DFT results

Measurements on Ni (Fm-3m) find an ordered moment of 0.6 μB (fcc, for Ni, 0 K, neutron diffraction). Within LDA, fcc Ni is found to have a DOS within ~0.2 eV of EF of 1.791 states/eV per atom, an average vF of 2.696 10⁵ m/s, a spin polarization near EF of -79.49 % and a max. atomic spin moment ms of 0.616 Bohr magnetons. InAg (P3m1, No. 156) (+1.6% [0001] uniaxial strain) was studied in SCAN (remark: doubtful), where its DOS within ~0.2 eV of EF equals 0.309 states/eV per atom. ordered Ta0.5Nb0.5Mo (P2/m, No. 10) was studied in GGA-PBEsol, where its DOS within ~0.2 eV of EF equals 0.642 states/eV per atom, its average vF equals 6.204 10⁵ m/s, its polycrystalline shear modulus in the Voigt-Reuss-Hill approximation equals 80.31 GPa, its polycrystalline Young's modulus (Hill) equals 216.6 GPa, its Poisson's ratio νH in the Hill approximation equals 0.348 and its vL (polycrystal) equals 5.398 km/s. RuMnO3 (R3c, No. 161) was studied in GGA-PBE, where its DOS within ~0.2 eV of EF equals 0.399 states/eV per atom, its spin polarization near EF equals 96.13 % and its max. atomic spin moment ms equals 3.006 Bohr magnetons. Within GGA-PBEsol, Pd2Co3Ge2Si3 (Cmmm, No. 65) (remark: doubtful) is found to have a DOS within ~0.2 eV of EF of 0.539 states/eV per atom. InBP2 (P3m1, No. 156) (+1% [0001] uniaxial strain) was studied in r²SCAN, where its DOS within ~0.2 eV of EF equals 0.060 states/eV per atom, its elastic strain energy equals 1.473 meV per atom and its stress along the uniaxial loading direction (positive for tension) equals 2.486 GPa. ReMo4 (C2/m, No. 12) (+1% (001) biaxial strain, out-of-plane dimension fixed) was studied in LAK, where its DOS within ~0.2 eV of EF equals 0.719 states/eV per atom. Within r2SCAN+rVV10, TaAsF (P3m1, No. 156) is found to have a DOS within ~0.2 eV of EF of 0.274 states/eV per atom and an average vF of 7.568 10⁵ m/s. Within GGA-PBEsol, MnSnSe3 (R3) (-1% uniaxial strain along [0001]) is found to have a DOS within ~0.2 eV of EF of 0.409 states/eV per atom, a spin polarization near EF of 11.51 % and a max. atomic spin moment ms of 3.854 Bohr magnetons. Within GGA-PBE, Nb4C3 (R-3m) is found to have a DOS within ~0.2 eV of EF of 0.387 states/eV per atom. ordered VSe1.5Te0.5 (P3m1, No. 156) was studied in r2SCAN+rVV10, where its DOS within ~0.2 eV of EF equals 0.476 states/eV per atom, its spin polarization near EF equals 67.06 % and its max. atomic spin moment ms equals 1.351 Bohr magnetons. Within GGA-PBE, TaNi2 (I4/mmm) (+2.25% biaxial strain in the (100) plane, other dimensions held) is found to have a DOS within ~0.2 eV of EF of 0.471 states/eV per atom, an average vF of 3.940 10⁵ m/s, an elastic strain energy of 17.84 meV per atom and an average in-plane normal stress (+ tensile, − compressive) of 9.300 GPa. TiMoNb3Ru5 (Pm) (+3% uniaxial strain along [100]) was studied in GGA-PBEsol, where its DOS within ~0.2 eV of EF equals 0.758 states/eV per atom. Within GGA-PBE, LuYIn4Ga2 (Pmm2) (+3% biaxial strain in the (001) plane) is found to have a DOS within ~0.2 eV of EF of 0.423 states/eV per atom. Within WC, Pd3Au (Pm-3m, No. 221) (at the lattice parameters of AuAg3) is found to have a DOS within ~0.2 eV of EF of 1.389 states/eV per atom. NiCrLa2O6 (R-3, No. 148) was studied in GGA-PBE, where its DOS within ~0.2 eV of EF equals 0.581 states/eV per atom, its spin polarization near EF equals 100 % and its max. atomic spin moment ms equals 1.928 Bohr magnetons. ordered NiSe0.5Te0.5 (P-3m1, No. 164) (at the lattice parameters of Cr2SeTe) was studied in GGA-PBEsol (remark: doubtful), where its DOS within ~0.2 eV of EF equals 1.055 states/eV per atom. Within GGA-PBEsol, Ti2FeS2Se2 (C2/m, No. 12) (under an applied pressure of 20 GPa) is found to have a DOS within ~0.2 eV of EF of 0.414 states/eV per atom. Within TPSS, A15 Cr3Pt (Pm-3n) (started as Pm-3n) is found to have a DOS within ~0.2 eV of EF of 1.466 states/eV per atom. Within GGA-PBE, Co6FeMn (P4/mmm, No. 123) (+1.6% biaxial strain parallel to (110)) (remark: doubtful) is found to have a DOS within ~0.2 eV of EF of 1.188 states/eV per atom, a spin polarization near EF of -57.27 % and a max. atomic spin moment ms of 2.615 Bohr magnetons. TaPtGe (P4/nmm) (at 2 GPa) was studied in GGA-PBE, where its DOS within ~0.2 eV of EF equals 0.672 states/eV per atom. Within GGA-PBE, Al2Co (P-3m1, No. 164) is found to have a DOS within ~0.2 eV of EF of 0.586 states/eV per atom, a spin polarization near EF of -5.74 % and a max. atomic spin moment ms of 0.512 Bohr magnetons. Within GGA-PBE, ordered Si0.5Sn0.5 (R-3m, No. 166) is found to have a DOS within ~0.2 eV of EF of 0.224 states/eV per atom. Within r²SCAN, Nb2HfCN2 (P3m1, No. 156) is found to have a DOS within ~0.2 eV of EF of 0.394 states/eV per atom.